According to r2SCAN meta-GGA, W4Ta3Mo (space group Pm, no. 6) has an average distance d_avg from Mo to the 12 nearest atoms of 2.953 Å and an average distance d_avg from Ta to the 12 nearest atoms of 2.901 Å.